DFT results

IrNiGe2 (space group P21/m), (010) surface, 5.4 Å film by DFT (PBEsol) -> density of electronic states g(E) within roughly 0.2 eV on either side of the Fermi level 0.488 states/eV per atom
TaMoCN (space group P6̄m2) by DFT (PBE) -> density of electronic states g(E) within roughly 0.2 eV on either side of the Fermi level 0.477 states/eV per atom, mean Fermi velocity ⟨vF⟩ 4.967 10⁵ m/s
Ta₂V (space group Fmmm) by DFT (LDA) -> density of electronic states g(E) within roughly 0.2 eV on either side of the Fermi level 1.445 states/eV per atom, mean Fermi velocity ⟨vF⟩ 4.072 10⁵ m/s
HfZrVN₃ (space group P3m1), (112̄0) slab, 9.5 Å thin film by DFT (r2SCAN) (remark: doubtful) -> density of electronic states g(E) within roughly 0.2 eV on either side of the Fermi level 0.412 states/eV per atom
NbSeTe (space group P3̄m1) by DFT (LDA) -> density of electronic states g(E) within roughly 0.2 eV on either side of the Fermi level 1.004 states/eV per atom
Sn₃C₂Ge (space group P3m1) by DFT (PBE) -> density of electronic states g(E) within roughly 0.2 eV on either side of the Fermi level 0.217 states/eV per atom
1T-TaS₂, 2D form, 4 ML by rev-vdW-DF2 -> density of electronic states g(E) within roughly 0.2 eV on either side of the Fermi level 0.490 states/eV per atom
Fe₂Ni₃ (space group C2/m), (100) slab, 7.2 Å thin film by DFT (PBE) -> density of electronic states g(E) within roughly 0.2 eV on either side of the Fermi level 1.127 states/eV per atom, spin polarisation near the Fermi level -71.77 %, maximum local spin moment 2.834 μ_B
Hf₂ZrC₃ (space group P3̄m1), (101̄0) slab, 11.4 Å thin film by DFT (PBE) -> density of electronic states g(E) within roughly 0.2 eV on either side of the Fermi level 0.494 states/eV per atom
HfPtGe₂ (space group Pmn2₁), (010) slab, 11.5 Å thin film by DFT (LDA) -> density of electronic states g(E) within roughly 0.2 eV on either side of the Fermi level 0.532 states/eV per atom
MoB₄ (space group Immm), (110) slab, 10.2 Å thin film by rev-vdW-DF2 -> density of electronic states g(E) within roughly 0.2 eV on either side of the Fermi level 0.248 states/eV per atom
NbSe₂ (space group P6₃/mmc), 2D form, 4 ML by DFT (r2SCAN) -> density of electronic states g(E) within roughly 0.2 eV on either side of the Fermi level 0.828 states/eV per atom
SrAu2As2 (space group P4/nmm), (100) surface, 9.0 Å film by DFT (PBE) -> density of electronic states g(E) within roughly 0.2 eV on either side of the Fermi level 0.411 states/eV per atom
Si-II by rSCAN -> density of electronic states g(E) within roughly 0.2 eV on either side of the Fermi level 0.334 states/eV per atom, mean Fermi velocity ⟨vF⟩ 13.04 10⁵ m/s
FeCoAs₂ (space group Pmn2₁) by DFT (PBE) (remark: doubtful) -> density of electronic states g(E) within roughly 0.2 eV on either side of the Fermi level 0.349 states/eV per atom
NiCdSn₂, slab model of the (101̄0) surface, thickness t ≈ 7 Å (ordered-cell indices), Ge substitution at the outermost Sn sites by DFT (PBEsol) -> density of electronic states g(E) within roughly 0.2 eV on either side of the Fermi level 0.491 states/eV per atom